Compound; Space group; Case; Method; Remark; Result; observed
Al₃Au₅CuZr₃; Imm2; -; PET-OMat-S (machine-learned potential); -; "shear modulus (VRH average) 21.13 GPa; VRH Young's modulus 60.08 GPa; Poisson's ratio from the Hill-averaged bulk and shear moduli 0.422; longitudinal sound speed in the polycrystalline material 3.791 km s⁻¹; polycrystalline shear wave velocity 1.395 km s⁻¹; θD from the mean sound velocity 180.3 K"; -
CdIn4Sb4Se; R3m; -; HSE06; -; calculated Eg 0.3 eV; -
TlAgNa₂Br₂Cl₄; P1; -; r2SCAN+SOC; -; E_mix (ref. Na₂AgTlCl₆ and Na₂AgTlBr₆, both R3) 2.735 meV per atom; -
BN; Fmm2; +1% biaxial strain in the (010) plane; HSE06+BSE; -; "binding energy of the lowest zero-momentum exciton 0.717 eV; spectral position of the lowest-energy bright exciton 4.994 eV; RI at 589 nm (incl. excitons) 2.217"; "unstrained BN (hexagonal, P63/mmc): exciton binding energy 150 meV (approximate); unstrained BN (phase not stated): refractive index 2.14 (ceramic, at 1e+06 nm, at 300 GHz, partly sample-dependent)"
PbCs₂BrI₃; Immm; -; HSE06; -; calculated minimum vertical band gap 2.470 eV; -
ZnCd₃Se₄; I4̄2m; -; SevenNet-0 (machine-learned potential); -; enthalpy of formation -0.6 eV per atom; -
molybdenum diarsenide (MoAs₂); Fd3̄m; -; rev-vdW-DF2; without LO-TO splitting; maximum zone-center phonon frequency (no LO-TO splitting) 325 cm^-1; -
Hg₂CdSSe₂; Cmc2₁; -; Stillinger-Weber (force field); -; wavenumber of the lowest-lying optical phonon at the Brillouin zone centre (negative if imaginary) 54.99 cm^-1; -
AlBAs₂; P4̄m2; biaxially strained by -1% in the (100) plane; WC; -; "strain-induced change in total energy 2.702 meV per atom; average of the two in-plane principal stresses (tension taken as positive) -2.297 GPa"; -
KHBr2; R-3m; -; PBEsol; -; enthalpy of formation -1.1 eV per atom; -
RbAlS2; Ama2; -; SG4; -; "⟨ε∞⟩ 3.160; orientationally averaged refractive index in the long-wavelength limit 1.778"; -
sodium bromide (NaBr); P4₂/mnm; -; PBEsol; -; calculated Eg 4.2 eV; NaBr (Fm-3m): band gap 7.4 eV
TiZrHfTe₆; P312; -; LDA; -; DOS near EF (about ±0.4 eV) 0.464 states/eV per atom; -
Mo₂Si₃C₅; R3m; under uniaxial strain of -1.5% in the [0001] direction; HISS; -; volume 11 A^3/atom; -
Zn₆CuPd₂; P6̄2m; -; WC; -; DOS near EF (about ±0.2 eV) 0.258 states/eV per atom; -
SnZnCu₂Se₃Te; Cm; biaxially strained by +2.4% in the (001) plane, cell otherwise fixed; PET-MAD-S 1.6 (machine-learned potential); without LO-TO splitting; maximum zone-center phonon frequency (no LO-TO splitting) 198 cm^-1; -
FrPtF6; R-3m; -; r2SCAN-L; -; enthalpy of formation -1.8 eV per atom; -
2H-tungsten ditelluride; -; under uniaxial strain of +1.6% in the [0001] direction; rVV10; -; calculated minimum vertical band gap 0.935 eV; -
Fe₂Cu₄SiGeS₈; Pm; -; r2SCAN; -; magnetic moment 0.5 Bohr magnetons per atom; -
CdHgSSe; P6₃mc; -; HSE06; without LO-TO splitting; maximum zone-center phonon frequency (no LO-TO splitting) 281 cm^-1; -
PNO₂Cl₆; C2/m; -; r2SCAN+D3(BJ); doubtful; directionally averaged hole effective mass (harmonic mean) 2.318 m₀; -
B19 MoIr; Pmma; +2% biaxial strain in the (001) plane, other dimensions held; PBEsol; "doubtful: differences from other cells or methods may come from unequal k-meshes, smearings or other settings; without LO-TO splitting"; maximum zone-center phonon frequency (no LO-TO splitting) 213 cm^-1; -
Ba₅SSe₄; Immm; -; optPBE-vdW; -; enthalpy of formation -2.2 eV per atom; -
V5Mo; P-3m1; +2.4% biaxial strain in the (0001) plane; PBEsol; doubtful; strain-induced change in total energy 6.977 meV per atom; -